According to DFT (PBEsol), the (11-20) facet of CdSe2Zn (#156) (4.1 Å thick film) has an average nearest-neighbor distance of 2.419 angstrom, a slab thickness d between the centres of the outermost atoms of 2.704 angstrom and a shortest nearest-neighbor distance of 2.368 angstrom.

At the MACE-MPA-0 (machine-learned potential) level, an ultrathin sheet of orthorhombic tantalum nickel selenide (1 layer thick) (remark: doubtful: it includes the strain energy of another functional's geometry) shows a formation energy per atom of -0.73 eV per atom.

According to r2SCAN meta-GGA, the (100) facet of zirconia (#29) (8.0 Å thick film) (remark: doubtful: it includes the strain energy of another functional's geometry) has a surface energy of 1.43 J/m2. When ZrO2 (monoclinic, P21/c) is measured, the mean surface energy is 2.9 J/m² (surface enthalpy, hydrated surface, averaged over facets, calorimetry on nanoparticles).

According to HSE06 hybrid DFT, an ultrathin sheet of SeTeW (#186) (2-layer slab) (remark: doubtful) has an ionization potential of 5.67 eV.